First-principles data

Within r2SCAN+rVV10, a-Ge48As13Te39 (remark: a learned potential made the glass) is found to have a vibrational specific heat (harmonic, T = 100 K) of 0.196 J/(g K), a vibrational specific heat (harmonic, T = 150 K) of 0.228 J/(g K), a vibrational specific heat (harmonic, T = 200 K) of 0.242 J/(g K), a vibrational specific heat (harmonic, T = 250 K) of 0.250 J/(g K), a vibrational specific heat (harmonic, T = 300 K) of 0.254 J/(g K) and a vibrational specific heat (harmonic, T = 400 K) of 0.258 J/(g K). Within r2SCAN+rVV10, amorphous 72.3GeO2–20.5Bi2O3–7.2SiO2 (mol%) (remark: a learned potential made the glass) is found to have a vibrational specific heat (harmonic, T = 500 K) of 0.423 J/(g K) and a vibrational specific heat (harmonic, T = 600 K) of 0.439 J/(g K). Within r2SCAN+rVV10, a-Si0.76B0.24O1.742N0.092 (remark: a learned potential made the glass) is found to have a vibrational specific heat (harmonic, T = 100 K) of 0.265 J/(g K), a vibrational specific heat (harmonic, T = 150 K) of 0.416 J/(g K), a vibrational specific heat (harmonic, T = 200 K) of 0.546 J/(g K), a vibrational specific heat (harmonic, T = 250 K) of 0.659 J/(g K), a vibrational specific heat (harmonic, T = 300 K) of 0.755 J/(g K) and a vibrational specific heat (harmonic, T = 400 K) of 0.906 J/(g K). Within r2SCAN+rVV10, amorphous 54.2ZnO–20.5In2O3–25.3SnO2 (mol%) (remark: a learned potential made the glass) is found to have a vibrational specific heat (harmonic, T = 500 K) of 0.468 J/(g K) and a vibrational specific heat (harmonic, T = 600 K) of 0.481 J/(g K). a-Ge36As18Te46 was studied in r2SCAN+rVV10 (remark: a learned potential made the glass), where its vibrational specific heat (harmonic, T = 100 K) equals 0.191 J/(g K), its vibrational specific heat (harmonic, T = 150 K) equals 0.220 J/(g K), its vibrational specific heat (harmonic, T = 200 K) equals 0.234 J/(g K), its vibrational specific heat (harmonic, T = 250 K) equals 0.240 J/(g K), its vibrational specific heat (harmonic, T = 300 K) equals 0.244 J/(g K) and its vibrational specific heat (harmonic, T = 400 K) equals 0.248 J/(g K). a-Hf0.48Y0.2Al0.17La0.15O0.696N0.696 was studied in r2SCAN+rVV10 (remark: a learned potential made the glass), where its vibrational specific heat (harmonic, T = 500 K) equals 0.356 J/(g K) and its vibrational specific heat (harmonic, T = 600 K) equals 0.368 J/(g K). amorphous Ge24As10Te42Se24 was studied in r2SCAN+rVV10 (remark: a learned potential made the glass), where its vibrational specific heat (harmonic, T = 100 K) equals 0.190 J/(g K), its vibrational specific heat (harmonic, T = 150 K) equals 0.220 J/(g K), its vibrational specific heat (harmonic, T = 200 K) equals 0.234 J/(g K), its vibrational specific heat (harmonic, T = 250 K) equals 0.241 J/(g K), its vibrational specific heat (harmonic, T = 300 K) equals 0.246 J/(g K) and its vibrational specific heat (harmonic, T = 400 K) equals 0.250 J/(g K). a-C80B15Si5 (density 2.049 g/cm³) was studied in r2SCAN+rVV10 (remark: a learned potential made the glass), where its vibrational specific heat (harmonic, T = 100 K) equals 0.171 J/(g K), its vibrational specific heat (harmonic, T = 150 K) equals 0.337 J/(g K), its vibrational specific heat (harmonic, T = 200 K) equals 0.512 J/(g K), its vibrational specific heat (harmonic, T = 250 K) equals 0.681 J/(g K), its vibrational specific heat (harmonic, T = 300 K) equals 0.837 J/(g K) and its vibrational specific heat (harmonic, T = 400 K) equals 1.10 J/(g K). amorphous 52.9ZrO2–19.1La2O3–16.9Nb2O5–11Y2O3 (mol%) was studied in r2SCAN+rVV10 (remark: a learned potential made the glass), where its vibrational specific heat (harmonic, T = 100 K) equals 0.180 J/(g K), its vibrational specific heat (harmonic, T = 150 K) equals 0.270 J/(g K), its vibrational specific heat (harmonic, T = 200 K) equals 0.338 J/(g K), its vibrational specific heat (harmonic, T = 250 K) equals 0.386 J/(g K), its vibrational specific heat (harmonic, T = 300 K) equals 0.421 J/(g K) and its vibrational specific heat (harmonic, T = 400 K) equals 0.464 J/(g K). Within r2SCAN+rVV10, a-Si0.78Zr0.22O1.106N0.596 (remark: a learned potential made the glass) is found to have a vibrational specific heat (harmonic, T = 500 K) of 0.792 J/(g K) and a vibrational specific heat (harmonic, T = 600 K) of 0.842 J/(g K). Within r2SCAN+rVV10, amorphous In50Ga23Sn18Zn9 oxide (remark: a learned potential made the glass) is found to have a vibrational specific heat (harmonic, T = 100 K) of 0.174 J/(g K), a vibrational specific heat (harmonic, T = 150 K) of 0.253 J/(g K), a vibrational specific heat (harmonic, T = 200 K) of 0.314 J/(g K), a vibrational specific heat (harmonic, T = 250 K) of 0.360 J/(g K), a vibrational specific heat (harmonic, T = 300 K) of 0.393 J/(g K) and a vibrational specific heat (harmonic, T = 400 K) of 0.434 J/(g K). Within r²SCAN, amorphous Fe65Al20B15 (remark: a learned potential made the glass) is found to have a vibrational specific heat (harmonic, T = 100 K) of 0.242 J/(g K), a vibrational specific heat (harmonic, T = 150 K) of 0.355 J/(g K), a vibrational specific heat (harmonic, T = 200 K) of 0.425 J/(g K), a vibrational specific heat (harmonic, T = 250 K) of 0.468 J/(g K), a vibrational specific heat (harmonic, T = 300 K) of 0.496 J/(g K) and a vibrational specific heat (harmonic, T = 400 K) of 0.528 J/(g K). amorphous Si88Al12 oxynitride with 66% N was studied in r2SCAN+rVV10 (remark: a learned potential made the glass), where its vibrational specific heat (harmonic, T = 500 K) equals 0.963 J/(g K) and its vibrational specific heat (harmonic, T = 600 K) equals 1.03 J/(g K). Within r2SCAN+rVV10, a-Ge8S56Se36 (remark: a learned potential made the glass) is found to have a vibrational specific heat (harmonic, T = 100 K) of 0.280 J/(g K), a vibrational specific heat (harmonic, T = 150 K) of 0.348 J/(g K), a vibrational specific heat (harmonic, T = 200 K) of 0.390 J/(g K), a vibrational specific heat (harmonic, T = 250 K) of 0.416 J/(g K), a vibrational specific heat (harmonic, T = 300 K) of 0.432 J/(g K) and a vibrational specific heat (harmonic, T = 400 K) of 0.451 J/(g K). amorphous As50In10Ge8Se32 was studied in r2SCAN+rVV10 (remark: a learned potential made the glass), where its vibrational specific heat (harmonic, T = 100 K) equals 0.215 J/(g K), its vibrational specific heat (harmonic, T = 150 K) equals 0.259 J/(g K), its vibrational specific heat (harmonic, T = 200 K) equals 0.279 J/(g K), its vibrational specific heat (harmonic, T = 250 K) equals 0.290 J/(g K), its vibrational specific heat (harmonic, T = 300 K) equals 0.296 J/(g K) and its vibrational specific heat (harmonic, T = 400 K) equals 0.303 J/(g K). Co43Cu14.2Nb14.2Ti14.2Zr14.2 metallic glass was studied in r²SCAN (remark: a learned potential made the glass), where its vibrational specific heat (harmonic, T = 100 K) equals 0.229 J/(g K), its vibrational specific heat (harmonic, T = 150 K) equals 0.292 J/(g K), its vibrational specific heat (harmonic, T = 200 K) equals 0.322 J/(g K), its vibrational specific heat (harmonic, T = 250 K) equals 0.338 J/(g K), its vibrational specific heat (harmonic, T = 300 K) equals 0.347 J/(g K) and its vibrational specific heat (harmonic, T = 400 K) equals 0.357 J/(g K). a-Sb8As6Te86 was studied in r2SCAN+rVV10 (remark: a learned potential made the glass), where its vibrational specific heat (harmonic, T = 500 K) equals 0.200 J/(g K) and its vibrational specific heat (harmonic, T = 600 K) equals 0.200 J/(g K). amorphous Zr93Hf7 oxide was studied in r2SCAN+rVV10 (remark: a learned potential made the glass), where its vibrational specific heat (harmonic, T = 500 K) equals 0.518 J/(g K) and its vibrational specific heat (harmonic, T = 600 K) equals 0.535 J/(g K). Within r²SCAN, Fe74B20P6 metallic glass (remark: a learned potential made the glass) is found to have a vibrational specific heat (harmonic, T = 500 K) of 0.517 J/(g K) and a vibrational specific heat (harmonic, T = 600 K) of 0.526 J/(g K). amorphous Ge15Sb13Te72 was studied in r2SCAN+rVV10 (remark: a learned potential made the glass), where its vibrational specific heat (harmonic, T = 500 K) equals 0.208 J/(g K) and its vibrational specific heat (harmonic, T = 600 K) equals 0.209 J/(g K). amorphous Sn64W20Al16 oxide was studied in r2SCAN+rVV10 (remark: a learned potential made the glass), where its vibrational specific heat (harmonic, T = 500 K) equals 0.450 J/(g K) and its vibrational specific heat (harmonic, T = 600 K) equals 0.467 J/(g K). Within r2SCAN+rVV10, amorphous Si68Al26B6 oxynitride with 45% N (remark: a learned potential made the glass) is found to have a vibrational specific heat (harmonic, T = 100 K) of 0.209 J/(g K), a vibrational specific heat (harmonic, T = 150 K) of 0.367 J/(g K), a vibrational specific heat (harmonic, T = 200 K) of 0.508 J/(g K), a vibrational specific heat (harmonic, T = 250 K) of 0.629 J/(g K), a vibrational specific heat (harmonic, T = 300 K) of 0.731 J/(g K) and a vibrational specific heat (harmonic, T = 400 K) of 0.884 J/(g K). a-Ge8S83Se9 was studied in r2SCAN+rVV10 (remark: a learned potential made the glass), where its vibrational specific heat (harmonic, T = 100 K) equals 0.335 J/(g K), its vibrational specific heat (harmonic, T = 150 K) equals 0.429 J/(g K), its vibrational specific heat (harmonic, T = 200 K) equals 0.491 J/(g K), its vibrational specific heat (harmonic, T = 250 K) equals 0.530 J/(g K), its vibrational specific heat (harmonic, T = 300 K) equals 0.556 J/(g K) and its vibrational specific heat (harmonic, T = 400 K) equals 0.586 J/(g K). amorphous 65.2HfO2–8.7Y2O3–17.4ZrO2–8.7MgO (mol%) was studied in r2SCAN+rVV10 (remark: a learned potential made the glass), where its vibrational specific heat (harmonic, T = 100 K) equals 0.133 J/(g K), its vibrational specific heat (harmonic, T = 150 K) equals 0.202 J/(g K), its vibrational specific heat (harmonic, T = 200 K) equals 0.256 J/(g K), its vibrational specific heat (harmonic, T = 250 K) equals 0.295 J/(g K), its vibrational specific heat (harmonic, T = 300 K) equals 0.324 J/(g K) and its vibrational specific heat (harmonic, T = 400 K) equals 0.360 J/(g K).